| Compound | Space group | System | Method | Remark | Result |
|---|---|---|---|---|---|
| Ga2AlAs3 | Cm | under -1% of biaxial strain in the (001) plane | revPBE | - | calculated widest DOS gap near the Fermi level EF 1.029 eV; calculated occupied-unoccupied gap 1.029 eV |
| monoclinic O5 P1 Sb1 | C2/c | O-site F (FO) (site 3 of 3), substituted fraction x = 1/20 | DFT-LDA | - | cell length a 6.794 Å; lattice parameter b 8.219 Å; cell length c 7.060 Å; mean distance between the dopant and the closest atom 1.576 Å; per-atom volume change ΔV/V0 3.537 % |
| monoclinic Ge1 Si10 Sn1 | Pm | - | optB88-vdW | - | calculated VBM–CBM gap 0.32 eV |
| monoclinic C2 Ni6 S2 Sc1 | Pm | - | DFT (PBE) | doubtful: it includes the strain energy of another functional's geometry | formation energy per atom -0.21 eV per atom |
| TaNbN2 | P-6m2 | (11-20) surface, 7.4 Å film | r²SCAN+SOC | - | density of states within about 0.2 eV of the Fermi energy 0.355 states/eV per atom |
| zinc-blende SiGe | F-43m | (110)-oriented surface, hydrogen-terminated film, 5.9 Å thick | HSE06@PBE | - | calculated lowest direct band-gap energy E_dir 2.162 eV |
| monoclinic Ga1 In1 P2 | Cm | In-site Hf (HfIn) (site 1 of 2), 16.7% Hf doping | DFT (PBEsol) | - | calculated occupied-unoccupied gap 0.000 eV |
| cubic Cu1 Ni1 Si1 | F-43m | (110)-oriented surface, 7.6 Å slab | DFT (PBEsol) | - | surface energy 1.62 J m⁻² |
| SiO2 | - | (110) film, about 12 Å thick, with Se for the outermost O | DFT (PBE) | - | calculated VBM–CBM gap 2.68 eV |
| InGaN2 | Pmn21 | - | PBE+D3(BJ) | doubtful: it includes the strain energy of another functional's geometry | formation energy per atom -0.25 eV per atom |
| Ga3AlP2As2 | P3m1 | neutral P-on-Ga antisite (next to 4 As), 32-atom cell | DFT (PBEsol) | - | mean outward relaxation of the nearest neighbours around the defect 0.033 Å; maximum atomic displacement in the host lattice 0.050 Å |
| D03 Fe3Ga | Fm-3m | (110)-oriented surface, 6.0 Å slab | DFT (PBEsol) | - | vacuum work function 4.81 eV |
| hexagonal zirconium(III) chloride (ZrCl3) | P6_3/mcm | Cl-site S (SCl), substituted fraction x = 1/18 | DFT-LDA | doubtful: it includes the strain energy of another functional's geometry | substitution energy 0.44 eV |
| zinc-blende AlP | F-43m | Ga substituting for Al, 1 in 16 | DFT (r2SCAN) | doubtful: it includes the strain energy of another functional's geometry | substitution energy 0.48 eV |
| alpha-diplatinum silicide | - | (101)-oriented surface, 6.6 Å slab | DFT (PBEsol) | - | mean nearest-neighbour distance 2.395 Å; film thickness measured between the outermost atomic centers 4.430 Å; minimum nearest-neighbour distance 2.362 Å |
| orthorhombic Bi2 Mg1 Ti1 Zr2 | Immm | (100)-oriented surface, 8.3 Å slab | PET-OMat-S (machine-learned potential) | - | surface energy 0.89 J m⁻² |
| rhombohedral Al2 As2 In3 P3 | R3m | (11-20)-oriented surface, 6.1 Å slab | DFT (PBEsol) | - | surface energy 0.71 J m⁻² |
| orthorhombic tantalum(V) oxide (Ta2O5) | Cmmm | (010)-oriented surface, 19.5 Å slab | HSE06@PBE | - | VBM depth below vacuum 6.82 eV |
| tetragonal As4 In5 P1 | I-4 | (100)-oriented surface, 9.6 Å slab | r²SCAN+rVV10 | doubtful: it includes the strain energy of another functional's geometry | surface energy 0.98 J m⁻² |
| orthorhombic Al1 C4 Hf2 Ti1 | Pmmm | neutral Hf antisite on the Ti site (HfTi), 32-atom cell, chemical potentials of the pure elements | DFT-LDA | - | formation energy E_f -0.27 eV |
| tetragonal Hf1 O12 Sr4 Zr3 | P4/m | - | DFT (PBE) | - | V/N 14.1 Å³ per atom |
| rock-salt zinc monoxide | Fm-3m | (110)-oriented surface, 9.2 Å slab | DFT (PBE) | - | surface energy 1.38 J m⁻² |
| Sn3Si | I-42d | (110) surface, 11.2 Å film | DFT (PBEsol) | - | density of states within about 0.2 eV of the Fermi energy 0.385 states/eV per atom |
| rhombohedral Ga1 In1 Sb2 | R3m | Sb-site Te (TeSb) (next to 4 In), 25% Te doping | DFT (PBE) | doubtful | density of states within about 0.4 eV of the Fermi energy 0.336 states/eV per atom |
| monoclinic Al1 Ga1 N4 Y2 | Cm | (010)-oriented surface, 3.5 Å slab | HSE06@PBE | - | calculated lowest direct band-gap energy E_dir 2.686 eV |
| Sn4GeSi3 | R3m | B substituting for Si (next to 3 Ge and 1 Si), under +1% of biaxial strain in the (0001) plane, 1 in 12 | DFT (PBEsol) | - | density of states within about 0.4 eV of the Fermi energy 0.175 states/eV per atom |
| cubic dipotassium hexafluoronickelate (K2NiF6) | Fm-3m | - | PBE+U | - | calculated VBM–CBM gap 2.28 eV |
| monoclinic Al1 In1 O3 | C2/m | - | DFT (PBE) | - | cell length a 13.03 Å; lattice parameter b 3.194 Å; cell length c 5.975 Å; theoretical density 5.166 g/cc; mean nearest-neighbour distance 1.855 Å; angle between the a and c axes of the conventional cell 101.2 ° |
| trigonal Se | P3221 | P substituting for Se, 1 in 27 | r²SCAN+D3(BJ) | - | substitution energy 0.66 eV |
| WS2 | - | neutral S-on-W antisite in a sheet, 36-atom cell, S-rich | PET-OMat-S (machine-learned potential) | - | formation energy E_f 3.32 eV |
| monoclinic Mo3 O12 W1 | Cm | nanosheet, N = 2 layers | DFT-LDA | doubtful | conduction band minimum below the vacuum level 7.94 eV |
| rhombohedral Al4 Ga1 P1 Sb4 | R3m | - | MACE-MPA-0+D3(BJ) (machine-learned potential) | - | V/N 26.9 Å³ per atom |